First-principles data

formula, space group, case, theory, principal ¹³C hyperfine value (smallest in size) [MHz], principal ¹³C hyperfine value (middle in size) [MHz], principal ¹³C hyperfine value (largest in size) [MHz], core-polarization part of the isotropic ¹³C hyperfine coupling [MHz]
3C-SiC, "F-43m, #216", "C vacancy complexed with B substituting for C (V_{C}–B_{C}), 3C polytype, charge 0, spin 1/2, about Cs symmetry, nucleus: C with 4 Si at 1.86 to 1.90 Å, 4.83 Å from the atom with the most spin, mean of 2 alike", HSE06, 16.5, 16.7, 27.0, -3.19